When Ni2GeSi (010) (P2_1/m, No. 11) (film thickness 10.1 Å) is calculated with LDA (VWN) (remark: doubtful: it includes the strain energy of another functional's geometry), the surface energy is 2.03 J/m2.
We ran SevenNet-l3i5 (machine-learned potential) on the (001) surface of HfZr2N3 (Immm) (4.9 Å film) and found that its surface energy is 2.31 J/m2.
When MgCd4STe4 (010) (Cm, No. 8) (film thickness 9.1 Å) is calculated with DFT (r2SCAN), the surface energy is 0.29 J/m2.
We ran PBE+D3(BJ) on the (11-20) surface of In2PAs (R3m) (8.6 Å film) and found that its surface energy is 0.73 J/m2.
We ran DFT (PBE) on thortveitite-type magnesium pyroarsenate (110) (film thickness 15.5 Å) and found that its surface energy is 0.44 J/m2.
We ran revPBE on the (001) surface of KH (Fm-3m) (11.2 Å film) (remark: doubtful: it includes the strain energy of another functional's geometry) and found that its surface energy is 0.08 J/m2.
When potassium antimonide (0001) (P6_3/mmc, No. 194) (film thickness 21.4 Å) is calculated with r2SCAN+rVV10 (remark: doubtful: it includes the strain energy of another functional's geometry), the surface energy is 0.25 J/m2.
We ran MACE-MPA-0 (machine-learned potential) on NiCu2Al (11-20) (R-3m, No. 166) (film thickness 5.2 Å) and found that its surface energy is 1.38 J/m2.
We ran PBE+D3(BJ) on Cu2GaBS4 (100) (I-4, No. 82) (film thickness 12.7 Å) (remark: doubtful: it includes the strain energy of another functional's geometry) and found that its surface energy is 1.35 J/m2.
We ran DFT-LDA on SrPd2As2 (100) (I4/mmm, No. 139) (film thickness 6.5 Å) (remark: doubtful: it includes the strain energy of another functional's geometry) and found that its surface energy is 1.01 J/m2.
We ran SevenNet-l3i5 (machine-learned potential) on CoCuAl2 (010) (Pmn2_1, No. 31) (film thickness 9.4 Å) and found that its surface energy is 1.52 J/m2.
When K5Sr2As3 (100) (I4/mmm, No. 139) (film thickness 10.8 Å) is calculated with PBE+D3(BJ), the surface energy is 0.56 J/m2.